With r2SCAN+rVV10, we obtain for a neutral Se atom on Ge's site in Ge(001) surface with a 2×1 surface unit cell and H termination (1.28 nm² cell) an average bond length between Se in the second atomic layer and its host neighbors of 2.61 angstrom, an average Se bond length to host neighbours, layer 3 (between dimer rows) of 2.63 angstrom, a mean Se–host bond length at a layer-4 site between the dimer rows of 2.63 angstrom, a mean host–Se bond length for substitutional Se in the fourth atomic layer under a dimer row of 2.58 angstrom, an average Se–host bond length for Se in the sixth atomic layer of 2.61 angstrom and an average Se bond length to host neighbours, layer 9 of 2.61 angstrom.
Calculations on a neutral Se atom on As's site in clean GaAs (111)B substrate with the (2×2) surface structure (1.66 nm² cell) with r2SCAN+rVV10 yield an average Se bond length to host neighbours at a threefold surface-layer site of 2.48 angstrom and a ⟨d(Se–host)⟩, layer 5 of 2.55 angstrom.